## monoclinic MgSn5Te6 (space group C2/m, no. 12)
optPBE-vdW results
remark: doubtful: it includes the strain energy of another functional's geometry
formation energy: -0.38 eV per atom

## rhombohedral CuGeAsSe (space group R3m, no. 160)
r²SCAN results
formation energy: -0.20 eV per atom

## tetragonal RbHg4Bi3 (space group P4/mmm, no. 123)
LDA results
formation energy: -0.09 eV per atom

## tetragonal BaVP2 (space group P4/nmm, no. 129)
r²SCAN results
remark: doubtful
formation energy: -0.97 eV per atom